Simulation summary

a-SiO<sub>2</sub> with an OH site density of 4.1 sites/nm², reaction [C2F3O2]* + Mo(CO)6 → [C2F3O2]Mo(CO)5* + CO at a full inhibitor layer of CF3COOH (bound by CF3COOH + OH* → C2O2F3* + H2O; 3.4 per nm²), less one molecule per cell,, 1.45 nm² cell, gas at 10 Pa | transition-state theory on ωB97M-V//r²SCAN+rVV10 (remark: not checked against measurements; an unconfirmed saddle; one patch of a glass that a learned potential made; the slab has a lower form; with estimated vibrations) | log10 of the first-order rate constant for reaction of the adsorbed species, in s⁻¹, at 250 °C -1.1